Computed values

| Compound | Case | Method | Remark | Result |
|---|---|---|---|---|
| clean m-HfO2(-111) | surface Hf atom (bonded to 6 O, and to N of the adsorbate; 1.4 Å below the adsorbate-free surface's top heavy atom; one of 2 alike) beside intact adsorbed benzotriazole, adsorbate coverage of 0.76 per nm² | r2SCAN+rVV10 | at best metastable, as a reacted form is lower | shortest Hf–O bond length 2.04 Å; d_max(Hf–O) 2.18 Å; Hf–N bond length to the adsorbate 2.45 Å |
| ZnF2(110) with an extra ZnF2 formula unit | ligand transfer F* + SiCl4 → Cl* + SiFCl3, which hands Cl to the added Zn atom (originally bonded to 5 F), 1.65 nm² supercell | rev-vdW-DF2//r2SCAN+rVV10 | not checked against measurements | adsorption energy E_ads prior to reaction, with negative values for exothermic adsorption -0.59 eV; final-state energy before desorption, relative to the separated reactants -1.29 eV; net reaction energy including product desorption, relative to the separated reactants, for the lowest-energy surface form found -0.91 eV |
| single oxygen adatom on a bare RuO2(110) surface | - | rev-vdW-DF2 | - | d_min(adatom–Ru) at the lowest-energy adsorption site 1.71 Å; z_ad − z_top(clean) at the lowest-energy site 0.69 Å; net Bader charge at the lowest-energy adsorption site -0.55 e; magnitude of the Hirshfeld atomic spin population N↑ − N↓ of the adatom at the minimum-energy site 0.05 Bohr magnetons |
| indium gallium oxide (amorphous, 2 In per 1 Ga) | O atom (bonded to 3 In and 1 Ga; 2.65 Å from the defect) at interstitial H (charge +1; as a hydroxyl; nearest metals In at 2.5 Å, In at 2.5 Å, In at 2.8 Å, In at 3.0 Å and In at 3.1 Å) | r2SCAN | not checked against measurements; a learned potential made the glass; without the cell's charged background, about 0.2 eV higher per unit of positive charge; with the core hole its sign may differ | initial-state contribution to the O 1s binding energy shift from the average over O atoms in the defect-free film 0.01 eV; change in the atom's initial-state O 1s binding energy on introducing the defect 0.10 eV |
| bilayer of MoSiGeN4 (N-Si-N-Mo-N-Ge-N from the bottom) on MoSiGeN4 (N-Ge-N-Mo-N-Si-N from the bottom) in AbBcBbA BaAcAaB stacking | stacking listed bottom to top, anions in uppercase | rev-vdW-DF2 | not checked against measurements | interlayer separation measured between the facing planes of atoms 2.854 Å; ω_shear (rigid layers) 24.4 cm^-1; ω_LBM (rigid layers) 31.7 cm^-1 |
| gaseous AlCl2(OSiMe3) | name: dichloro(trimethylsiloxo)aluminium | binary-encounter-Bethe (BEB) theory on G0W0 levels//ωB97X-D3(BJ) | not checked against measurements | Maxwell-averaged electron ionisation rate coefficient ⟨σv⟩ at T_e = 2 eV 3.5e-16 m³/s; Maxwell-averaged electron ionisation rate coefficient ⟨σv⟩ at T_e = 3 eV 3.6e-15 m³/s; Maxwell-averaged electron ionisation rate coefficient ⟨σv⟩ at T_e = 5 eV 2.8e-14 m³/s; Maxwell-averaged electron ionisation rate coefficient ⟨σv⟩ at T_e = 10 eV 1.6e-13 m³/s |
| adsorbed Bi monomer at a type-B step (triangular microfacet) on Ti(0001) | - | transition-state theory on PBEsol | the same calculation in r2SCAN+rVV10 missed its lab check on barriers | jump rate per path parallel to the step at its foot, 25 °C 4.7e+10 s⁻¹ |
| clean C54-TiSi2(001) | surface Ti atom (bonded to 8 Si, and to C of the adsorbate; level with the adsorbate-free surface's top heavy atom) beside reacted SiMe3F (split into C3H9Si (on Si and Ti) and F (on Ti)), adsorbate coverage of 0.64 per nm² | r2SCAN ΔSCF on r2SCAN+rVV10 geometries | its lab check passed, but had no case like this; the thin slab distorts; the surface is metastable, as it has a lower form; its calibration, in a metal, may not carry over; other products may be lower | Ti 2p3/2 core-level binding energy relative to E_F (calibrated against one experimental peak) 453.91 eV |
| c-BN | nitrogen monovacancy, total spin moment of 1 μB in the +2 charge state and 0 μB in the +1 charge state | r2SCAN | such values missed their lab check | emission linewidth at 0 K for electron capture by the +2 charge state 0.69 eV |
| Al(CH3)F–F bond-breaking step Al(CH3)F2* → Al(CH3)F* + F* on Al-terminated D023-ZrAl3(110) | - | harmonic transition-state theory on rev-vdW-DF2 | this method missed its lab check on barriers | log10(k_1/s⁻¹), forward step, T = 200 °C 8.7; log10(k_1/s⁻¹), forward step, T = 300 °C 9.5; log10(k_1/s⁻¹), forward step, T = 400 °C 10.1; base-10 logarithm of the per-site reverse rate constant in s⁻¹ at 300 °C and unit coverages 10.9; base-10 logarithm of the reactive sticking coefficient at 300 °C 0.0 |
| Ta(110) with a terrace F density of 7.3 per nm² | etch step *TaF3 + *F → TaF4(g) (the Ta is an adatom, and takes F from the terrace), 1.23 nm² supercell | r2SCAN+rVV10 | not checked against measurements | energy of reaction to the adsorbed products, desorption energy not included -0.13 eV; reaction energy to the adsorbed product in its lowest form found -0.99 eV |
| orthorhombic (Pca2_1) Hf0.5Zr0.5O2(001) ferroelectric capacitor with O-terminated IrO2(100) electrodes at zero bias | 8 cation planes thick, ordered alloy, rutile IrO2 strained to fit the film, abrupt single-domain model, polarization counted from cubic fluorite, with 1 O added for each outermost cation at its top interface, polarized toward the top interface | LDA on r2SCAN+rVV10 geometries | not checked against measurements; carriers spilled into the film in r2SCAN+rVV10, so barriers and fields reflect a pinned band edge, not the interface | internal electric field along the film normal (positive along the polarization) 7.3 MV/cm |
| 0.25 ML O(fcc)/Ir(111)-(2×2) | O atom (in CO; bonded to C; one of 2 alike) of reacted Cr(CO)6 (split into C4CrO4 (on Ir), CO2 (with O from the slab, with no bond to the surface) and CO (on Ir)), adsorbate coverage of 0.98 per nm² | r2SCAN on r2SCAN+rVV10 geometries | other products may be lower | O Bader charge (ground state) -1.11 e; QTAIM charge of O in the presence of the core hole, including the hole's charge -0.70 e; Bader electrons gained by the adsorbate upon core-hole creation (overestimates the charge transfer) 0.93 |
| reaction dmap* → CH3N(CH3)CH2C(CH3)O* + H* on Al/Ni-terminated NiAl(110) precovered with 2.4 dmap per nm² | 1.64 nm² cell, dmap: 1-dimethylamino-2-propoxide | harmonic transition-state theory on optB88-vdW//rev-vdW-DF2 | the same calculation in rev-vdW-DF2 missed its lab check on clean surfaces' barriers; the layer rearranges into a higher form than its reference, and a lower one may exist; the layer has a lower arrangement that the search missed | log10(k_1/s⁻¹), forward step, T = 200 °C 1.3; log10(k_1/s⁻¹), forward step, T = 300 °C 3.1; log10(k_1/s⁻¹), forward step, T = 400 °C 4.4 |
| amorphous In-Zn oxide (In:Zn = 2:1) | In atom (neighbours O at 2.05, 2.09, 2.18, 2.29 and 2.34 Å; nearest metal In at 3.20 Å; 2.47 Å from the defect) at an O vacancy (charge +2; the missing O was bonded to 4 In and 1 Zn; nearest metals In at 2.3 Å, In at 2.3 Å, Zn at 2.4 Å, In at 2.4 Å and In at 2.5 Å) | LAK ΔSCF on r2SCAN geometries | not checked against measurements; a learned potential made the glass; without the cell's charged background, about 0.2 eV higher per unit of positive charge | ΔE_B(In 3d) with respect to the pristine-film In average 0.76 eV |
| reaction Ru(cymene)(tmm)* → Ru(cyclo[C(C(CH3)2)CHCHC(CH3)CHCH])(tmm)* + H* on Ru(0001) precovered with 1.9 tmm per nm² | 1.59 nm² cell, cymene: p-cymene, tmm: trimethylenemethane | rev-vdW-DF2 | the barrier may be too high, as the path starts above the reactants' lowest state | d(C–H) at the transition state for the bond being cleaved 1.48 Å; modulus of the imaginary harmonic frequency of the transition structure on a rigid slab 805 cm^-1; net charge on the adsorbate at the saddle point (Bader partitioning) -0.40 e; ZPVE correction to the forward barrier height -0.25 eV |
| zinc-blende-type Zn0.67Mg0.33O alloyed with In, with cation-site fractions of 8.33% In and 4.17% compensating vacancies | σ = 0, single SQS configuration, Zn26Mg16In4O48 | r2SCAN+rVV10 | - | effective coordination number around O 3.8; average bond length of O 1.974 Å |
| A-type La2O3 | pair made of fluorine on the oxygen site and aluminum on the lanthanum site, charge 0, spin 1/2, on the O site with 6 La at a mean 2.73 Å, about C1 symmetry, nucleus: Al with 4 O at 1.79 to 1.81 Å, part of the defect, 3.95 Å from the atom with the most spin | HSE06 | the cell is far too small for this state | ²⁷Al nuclear quadrupole coupling constant (NQCC) 8.17 MHz; asymmetry parameter η 0.11; Voronoi atomic spin population ρ 0.004 electrons; integrated s spin density inside the atomic PAW sphere 0.002 electrons; net p-electron spin within the atom's projector augmented-wave sphere 0.001 electrons; d-projected spin magnetization within the atom's PAW sphere 0.001 electrons |
| Ru(dmbd)(CO)3 adsorbed on Al/Ru-terminated RuAl(110) | dmbd: 2,3-dimethylbutadiene | RPBE//rev-vdW-DF2 | the same calculation in rev-vdW-DF2 missed its lab check; some starts fell apart, so it may be short-lived | ΔE_ads (negative for stable adsorption) -0.41 eV; reaction energy to form it from solid ruthenium and gaseous CH4, H2O and H2 11.78 eV |
| gas-phase reaction B(CH3)3 + HI → BI(CH3)2 + CH4 | - | ωB97X-D3(BJ) | - | ΔS‡(298 K, 1 bar) relative to separated reactants on the singlet surface -157.4 J/(mol K); zero-point energy of the singlet transition state relative to the separated reactants 9.2 kJ mol⁻¹ |
| ZnO (space group P6_3mc) doped with 5.9×10²⁰ cm⁻³ of Pb replacing 1.39% of the Zn atoms | neutral dopants in a periodic supercell, undoped r2SCAN lattice parameters, without SOC | r2SCAN | not checked against measurements | zone-folding-corrected conduction-band group velocity relative to the undoped band's, at the Fermi level that one electron per dopant would give 0.95; unfolded conduction-band spectral weight at the Fermi level expected for one electron per dopant 87 %; proportion of conduction-band wavefunction weight on Pb sites at E_F assuming one electron per dopant 2.2 %; replaced-atom character of the undoped conduction band at the energy corresponding to a filling of one electron per dopant 0.6 % |
| reaction H2* + I* → HI* + H* on Al-terminated Al3Ta(110) precovered with 6.5 I per nm² | supercell area of 1.4 nm² | r2SCAN+rVV10//rev-vdW-DF2 | the same calculation in rev-vdW-DF2 missed its lab check on clean surfaces' barriers; the layer rearranges into a higher form than its reference, and a lower one may exist; an adsorbed state may be short-lived; the layer has a lower arrangement that the search missed; only an estimate, as no saddle converged | barrier height from the separately adsorbed reactants 1.20 eV |
| the gas-phase protolysis SiH(CH3)3 + CH3SH → SiH(CH3)2(SCH3) + CH4 | - | ωB97M-V//ωB97X-D3(BJ) | - | Eckart tunnelling factor κ at 100 °C for the highest TS 2.3; Eckart tunnelling factor κ at 200 °C for the highest TS 1.6; Eckart tunnelling factor κ at 300 °C for the highest TS 1.4; Eckart tunnelling factor κ at 400 °C for the highest TS 1.3 |
| amorphous InGaZnO_x (In/Ga/Zn molar ratio 2/3/1) | O atom (bonded to 2 In and 2 Zn; 3.61 Å from the defect) at interstitial H (charge -1; as a hydroxyl; nearest metals Ga at 2.3 Å, Ga at 2.4 Å, In at 2.7 Å, In at 2.8 Å and In at 3.0 Å) | HSE06 on r2SCAN geometries | such values missed their lab check; a learned potential made the glass; metals trap two of the electrons, and in HSE06 such forms are almost never as stable as charge +1; includes a lasting rearrangement of the glass | ¹⁷O NMR quadrupolar coupling parameter C_Q -2.56 MHz |